DFT results

With r²SCAN+rVV10, we obtain for tetragonal (P42/nmc) HfO2 with Y on 6.25% of the cation sites, Si on 3.12% of the cation sites and compensating vacancies on 1.56% of the O sites (stress-free, one quasi-random Hf29Y2SiO63 cell) an average effective coordination number of O of 3.2 and an average first-shell bond length of O of 2.111 Å. With r²SCAN on HSE06 geometries, we obtain for Sn on Hf's site next to a vacancy of O in monoclinic HfO2 (P21/c) (charge +1, spin 1/2, on the O site with 3 Hf at a mean 2.08 Å, about C1 symmetry, nucleus: O with 3 Hf at 2.06 to 2.09 Å, 3.54 Å from the atom with the most spin) (remark: this charge is never the stable one) a net unpaired spin inside the atomic Voronoi polyhedron of 0.030 electrons. Calculations on the reaction Al(hfac)2* + F* → AlF(hfac)2(g) at the added Al atom (originally bonded to 5 F) on (01-12) face of α-AlF$_{3}$ after addition of one AlF$_{3}$ formula unit (surface unit cell of 1.92 nm²) with r²SCAN+rVV10 (remark: not checked against measurements; crowded by its periodic images) yield a desorption energy of the etching product of 4.01 eV. With ωB97X-D3(BJ), we obtain for gaseous Rh(iPr-amd)(CO)⁺ (doublet, cation of: carbonyl(N,N'-diisopropylacetamidinato)rhodium) a shortest Rh–N bond length (central atom to ligand) of 1.884 Å, a largest Rh–N separation between centre and ligand of 2.040 Å, a Rh–C interatomic distance (central atom to ligand) of 1.929 Å, a smallest C–Rh–N bond angle of 102 degrees, a maximum C-Rh-N angle of 168 degrees and a ∠N–Rh–N of 66 degrees. With transition-state theory on HSE06-D3(BJ)//r²SCAN+rVV10 with a ωB97M-V cluster correction, we obtain for the etch step (*Si)(*SiH)2SiH + H2(g) → (*SiH)2SiH2 + *SiH (H2 breaking the Si-Si back bond) on Si(110):H (1 H per top Si) (1.25 nm² supercell) (remark: r2SCAN+rVV10 missed its lab check on barriers) a decadic logarithm of the barrier-crossing frequency per vacant site in s⁻¹ from the gas at 1 Torr and 25 °C of -44.0, a decadic logarithm of the barrier-crossing frequency per vacant site in s⁻¹ from the gas at 1 Torr and 250 °C of -23.1 and a decadic logarithm of the barrier-crossing frequency per vacant site in s⁻¹ from the gas at 1 Torr and 600 °C of -12.0. With r²SCAN+rVV10, we obtain for the reaction GaCH3(g) → GaCH3* (adsorption of a growth species) on clean GaP(001)-2×4 with mixed dimers (2.36 nm² cell) (remark: not checked against measurements; a bond of the slab itself opens) an E$_{ad}$ (< 0 for a bound adsorbate) of -2.09 eV. Calculations on wz-Al$_{0.67}$Sc$_{0.33}$N with a cation-site B concentration of 12.5% (stress-free, Al$_{26}$Sc$_{16}$B$_{6}$N$_{48}$ SQS supercell, one configuration) with r²SCAN+rVV10 (remark: this method missed its lab check) yield an electromechanical coupling factor kt² of 17.5 %. Calculations on the reaction As (adatom) + Si (top layer) → As (top layer) + Si (adatom) (an adatom's exchange into the top layer) on clean, fully strained Si$_{0.5}$Ge$_{0.5}$(001)-2×1, lattice-matched in plane to Si (strain −2.0%) (surface cell area 2.36 nm²) with transition-state theory on r²SCAN+rVV10 (remark: not checked against measurements; one random arrangement of the alloy) yield a log k (base 10, s⁻¹), 400 °C of 5.0, a log k (base 10, s⁻¹), 600 °C of 6.9, a log k (base 10, s⁻¹), 800 °C of 8.0 and a log k (base 10, s⁻¹), 1000 °C of 8.8. Calculations on an N atom (in C8H26N4Sn; bonded to 2 C and Sn; one of 2 alike) of reacted Sn(NMe2)4 (turned into C8H26N4Sn (with H2 from the slab, on O)) on silanol-terminated α-quartz SiO$_{2}$(0001) slab (geminal SiOH: 9.7 nm⁻²) (at a coverage of 0.70/nm²) with PBEsol ΔSCF on r²SCAN+rVV10 geometries (remark: its lab check passed, but had no case like this; other products may be lower) yield a binding energy E$_{b}$ of the nitrogen 1s level with respect to the vacuum level of the surface without adsorbates (calibrated to one measured line) of 404.30 eV. Calculations on the reaction Sc(CH3C(CH2)CH3)Cp2* → ScCp2* + CH3C(CH2)CH3* on Al/Sc-terminated Al3Sc(111) with RPBE//rev-vdW-DF2 (remark: the path may rise further; only an estimate, as no saddle converged) yield a transition-state energy relative to the adsorbed reactant of 0.07 eV. Calculations on gaseous InH(NH2) (name: amidohydridoindium) with ωB97M-V//ωB97X-D3(BJ) (remark: not checked against measurements) yield a vertical IP of 7.74 eV and a vertical electron affinity EA_v of 1.05 eV. Calculations on an isolated pair of neutral He and Nb atoms (lowest electronic state found, head-on collision, by centre-of-mass energy) with scalar-relativistic ωB97M-V (remark: not checked against measurements) yield an apsis of the collision at 1 eV of 1.612 Å, an apsis of the collision at 3 eV of 1.406 Å, an apsis of the collision at 10 eV of 1.156 Å, an apsis of the collision at 30 eV of 0.903 Å, an apsis of the collision at 100 eV of 0.639 Å and an apsis of the collision at 300 eV of 0.4422 Å. With r²SCAN+rVV10, we obtain for SiH(NMe2)3 adsorbed on bare Ni(111) (not dissociated, surface concentration 1.20E14 cm-2) (remark: at best metastable, as a reacted form is lower in r2SCAN+rVV10) a Q$_{Bader}$(adsorbate), net of 0.10 e, a Φ(with adsorbate) − Φ(without adsorbate) of -1.50 eV and a magnitude of the net Hirshfeld spin moment on the adsorbate of 0.05 μ_B. With r2SCAN, we obtain for sulfur-doped GaAs (F-43m) with a dopant concentration of 3.4×10²⁰ atoms/cm³ (1.56% of the arsenic replaced) (regularly spaced neutral dopants, constrained to the pristine r2SCAN cell, no SO coupling) (remark: the same calculation in HSE06 missed its lab check) a computed electron-induced band gap change in the pristine host (jellium model, equal carrier density) of -0.002 eV. With PBEsol ΔSCF on r²SCAN+rVV10 geometries, we obtain for an O atom (bonded to W) of intact adsorbed WOF4 on α-Al$_{2}$O$_{3}$ (0001) (hydroxylated, bridging OH: 15.3 nm⁻²) (at a coverage of 0.73/nm²) (remark: its lab check passed, but had no case like this; less sure, as electrons probably drifted into a level that the hole pulls down) a binding energy E$_{b}$ of the oxygen 1s level with respect to the vacuum level of the surface without adsorbates (calibrated to one measured line) of 536.63 eV and a ΔE$_{B}$(O 1s) relative to the substrate line of 2.29 eV. With optB88-vdW on rev-vdW-DF2 geometries, we obtain for an ordered monolayer of the alkyne C14H26 (R-C≡CH → RCC* + ½ H2, R = dodecyl) on bare Co(0001) substrate (2-molecule cell, 5.44 molecules/nm²) (remark: not checked against measurements; noisy by about 0.05 eV) a bare-surface work function Φ$_{0}$ of 5.24 eV. With rev-vdW-DF2, we obtain for adsorbed NH$_{2}$ on the (211) surface of iridium (1.09 nm² surface supercell) a Φ at 7.3 adsorbates per nm² of 2.50 eV, an average Bader charge per adsorbate at a coverage of 7.3 nm⁻² of -0.30 e, a Φ at 9.1 adsorbates per nm² of 3.12 eV, an average Bader charge per adsorbate at a coverage of 9.1 nm⁻² of -0.29 e, a Φ at 11.0 adsorbates per nm² of 3.21 eV and an average Bader charge per adsorbate at a coverage of 11.0 nm⁻² of -0.29 e. Calculations on H adsorbed on clean Cu(100), coverage 7.9 nm⁻² (surface unit cell of 1.01 nm²) with r²SCAN+rVV10 (remark: a rebuilt layer, which a real surface needn't reach; this method missed its lab check on level shifts) yield a work function of 4.72 eV and a ΔWF vs. unmodified surface of 0.13 eV. With harmonic transition-state theory on optB88-vdW//rev-vdW-DF2, we obtain for the reaction SiCl3N(C(CH3)(NCH3))(CH3)* → Me-amd* + SiCl3* on Ni/Si-terminated NiSi(111) (Me-amd: N,N'-dimethylacetamidinate) (remark: the same calculation in rev-vdW-DF2 missed its lab check on barriers; only an estimate, as no saddle converged) a log₁₀(k_−1/s⁻¹), reverse step, per site with θ = 1 for each reacting adsorbate, T = 300 °C of -5.8 and a log10 of the reactive sticking probability at 300 °C of -1.7. With r²SCAN+rVV10, we obtain for TaCl5 adsorbed on bare Cu2O(111) (coverage 0.81 per nm², intact) (remark: not checked against measurements; distant slab atoms move, so it may depend on the cell's size; the surface is metastable, as it has a lower form) an adsorption energy, defined as E(adsorbate/surface) − E(surface) − E(free adsorbate) of -3.50 eV. With r²SCAN+rVV10, we obtain for tetragonal (P42/nmc) Hf$_{0.5}$Zr$_{0.5}$O$_{2}$ doped with Sc on 6.25% of the cation sites, with compensating vacancies on 1.56% and uncompensated vacancies on 1.56% of the O sites (stress-free, Hf$_{15}$Zr$_{15}$Sc$_{2}$O$_{62}$ SQS supercell, one configuration) an average effective coordination number of Sc of 6.3, an average first-shell bond length of Sc of 2.154 Å, an average effective coordination number of Hf of 6.6, an average first-shell bond length of Hf of 2.130 Å, an average effective coordination number of Zr of 6.6 and an average first-shell bond length of Zr of 2.157 Å. Calculations on (cyclopentadienyl)tris(dimethylamido)hafnium adsorbed on a full inhibitor layer of (dimethylamino)trimethylsilane (bound by SiMe3(NMe2) → SiC5H14N* + ½ H2; 2.0 per nm²), less one molecule per cell, on clean tungsten (110) surface (A = 1.48 nm², P = 10 Pa) with transition-state theory on rev-vdW-DF2//r²SCAN+rVV10 (remark: not checked against measurements; with estimated vibrations) yield a log10 of the fractional coverage of physisorbed or chemisorbed intact molecules in equilibrium with the gas at 250 °C, not counting reactions of -1.3. Calculations on P21/c Hf$_{0.5}$Zr$_{0.5}$O$_{2}$ with 3.12% of the cations replaced by Ca, charge-balanced by O vacancies at 1.56% site concentration (Zr$_{16}$Hf$_{15}$CaO$_{63}$ SQS supercell, one configuration, matched to the polar phase's (111) plane at -1% biaxial strain, own lowest-energy orientation) with PBEsol (remark: not checked against measurements; the monoclinic phase is strongly distorted) yield a one third of the trace of the static dielectric tensor at fixed strain of 23.8, an ε$_{r}$,⊥ (static, clamped), long axis ~55° and twofold axis ~55° to the film's normal, normal within its acute angle of 22.2, an orientationally averaged ε$_{∞}$ of 5.06, a lowest principal static κ at fixed strain of 17.0, an intermediate principal static dielectric constant at constant strain of 22.9 and a largest principal static dielectric constant at fixed strain of 31.6. With ωB97M(2) with measured sublimation enthalpies and rev-vdW-DF2's formation energy of the solid, we obtain for the reaction IrH(PF3)4(g) + Al(C2H5)3(g) → IrAl(s) + 4 PF3(g) + 3 C2H4(g) + 2 H2(g) (remark: the same calculation in ωB97M-V missed its lab check) a reaction enthalpy ΔH at T = 298 K of 3.75 eV. With RPBE//rev-vdW-DF2, we obtain for the surface reaction SiH$_{2}$I$_{2}$(ads) → SiH$_{2}$I(ads) + I(ads) on C49-TiSi$_{2}$(021) with Si termination (lattice parameters a < c < b) (remark: it probably has a faster way to split; the saddle is mainly another motion than the bond's breaking; further bonds break past the saddle; the reactant is unbound in this method, so this means little) a transition-state energy relative to the adsorbed reactant of 0.28 eV. Calculations on hydrogen interstitial (H_i) in amorphous Ga-Zn oxide with Ga:Zn = 1:1 (S8 (162-atom structural model)) with HSE06 (relaxed in HSE06) + transition-state theory with r²SCAN prefactors (remark: a learned potential made the glass; the activation energy is too high, to judge by measurements) yield an Arrhenius activation energy of the defect diffusivity (q = +1, 100–400 °C) of 1.06 eV and a log10 of the pre-exponential factor of the diffusion coefficient in cm²/s, q = +1, from 100 to 400 °C of -1.8. Calculations on a C atom (bonded to H and 2 N, and to 2 Mo of the surface) of intact adsorbed 1,2,4-triazole on adsorbate-free Mo(110) (at a coverage of 0.89/nm²) with RPBE ΔSCF on r²SCAN+rVV10 geometries (remark: not checked against measurements) yield a core-level C 1s binding-energy shift (relative to C bonded to H and 2 N in gaseous triazole, 1.32 and 1.34 Å from its heavy neighbours, after adding the adsorbate-free surface's work function) of -2.32 eV. With HSE06, we obtain for $\mathrm{Li_{Si}}$ in β-silicon carbide (neutral defect with 3 unpaired electrons) (remark: from a small supercell, whose images affect the defect strongly) a smallest eigenvalue of the on-site force-constant matrix of Li of 5.1 eV/Å², an intermediate principal value of the onsite force-constant tensor Φ$_{ii}$ of the lithium atom of 5.2 eV/Å² and a Li self-force constant along the stiffest principal axis of 5.2 eV/Å². Calculations on an O atom (neighbours Ga at 1.83 Å (which has 4 O), Ga at 1.99 Å (5 O), Ga at 2.09 Å (5 O), Ga at 2.09 Å (5 O)) in amorphous Ga$_{2}$O$_{3}$ (defect-free quenched configuration #3, spectral broadening 1 eV, measured ZnO peak used as the energy calibration standard) with LAK with a full core hole on r²SCAN geometries (remark: such values missed their lab check; a learned potential made the glass) yield an O K-edge absorption onset at a cross section of 0.25 Mb of 533.07 eV, an absorption-weighted mean photon energy ⟨E⟩ at the O K edge from 528 to 548 eV of 539.07 eV, an energy of the 1st of 2 peaks in the oxygen K-edge X-ray absorption spectrum of 534.8 eV and an O K-edge absorption peak energy (2nd of 2 peaks) of 538.2 eV. With r2SCAN, we obtain for an H atom (neighbours Zn at 1.64 Å (which has 3 O), Ga at 2.02 Å (4 O); nearest O at 2.39 and 2.65 Å) at an O vacancy holding one H (charge -1; as H on metal; the missing O was bonded to 1 In, 1 Ga and 2 Zn; nearest metals In at 1.7 Å, In at 2.1 Å, Zn at 2.2 Å, Ga at 2.7 Å and Zn at 3.2 Å) in amorphous In-Ga-Zn oxide (In:Ga:Zn = 1:1:2) (remark: such values missed their lab check, which had only other elements; a learned potential made the glass; metals trap two of the electrons, and in HSE06 such forms are almost never as stable as charge +1; includes a lasting rearrangement of the glass) a ²H QCC (C_Q) of 0.057 MHz and an asymmetry parameter η of the electric field gradient tensor of 0.23. With r2SCAN, we obtain for V_Ru–V_Si complex in orthorhombic Ru$_{2}$Si (Pnma, #62) (remark: not checked against measurements; its lowest form is 2 × Ru vacancy plus Ru on Si's site; a lower path may exist; uses lower magnetic states in which it wasn't relaxed) a ΔV$_{m}$ along a of 0.4 Å^3, an attempt frequency for hops along the a axis (Vineyard theory) of 450 THz and an absolute value of the saddle-point imaginary phonon frequency for diffusion along a of 3.9 THz. Calculations on the gas-phase ion-pair formation e⁻ + WO(NMe2) → W(NMe2)⁺ + O⁻ + e⁻ with PBE0-D3(BJ)//ωB97X-D3(BJ) (remark: not checked against measurements) yield a 0 K thermochemical threshold energy of 12.14 eV.